DFT results

| Crystal | Symmetry | Case | Theory | Remark | Result |
|---|---|---|---|---|---|
| Hf4ZrN4 | I4/m | -0.5% biaxial strain in the (001) plane | DFT-HSE06 | - | cell volume per atom 13 Å3/atom |
| C6H8B2O4 | P-1, #2 | - | rVV10 | - | average electron effective mass 1.61 m₀ |
| TlNaBi2Ti4O12 | Amm2 | - | SevenNet-0 (machine-learned potential) | without LO-TO splitting | highest optical phonon frequency at Γ 824 cm-1 |
| Zr3TiO8 | P-43m, #215 | at 2.5 GPa | evGW@r2SCAN | - | computed bandgap 6.2 eV |
| Mg2PbCl6 | P-31m, #162 | +1.5% biaxial strain in the (0001) plane | DFT-r2SCAN | doubtful | directionally averaged hole effective mass (harmonic mean) 1.147 m₀ |
| InSbTe2 | C2/m | at 4 GPa | MACE-MPA-0 (machine-learned potential) | - | cell volume per atom 30 Å3/atom |
| Pd2AuMg | P4_2/mmc, #131 | +1.5% uniaxial strain along [110] | rev-vdW-DF2 | - | density of states within about 0.4 eV of the Fermi energy 0.313 states/eV per atom |
| ScInGaTiO6 | R3, #146 | on the lattice of ScInGaCrO6 | r2SCAN+rVV10 | - | magnetic moment 0.1 Bohr magnetons per atom |